First-principles data

[r2SCAN with spin–orbit coupling] BaLaAuTeSe2 (space group Cmcm): carrier concentration n = p in the undoped material at 900 K = 2.7e+16 cm^-3
[HSE06 with spin–orbit coupling] AgInGeTe4 (space group I-4): carrier concentration n = p in the undoped material at 600 K = 9.1e+14 cm^-3, carrier concentration n = p in the undoped material at 900 K = 7.9e+16 cm^-3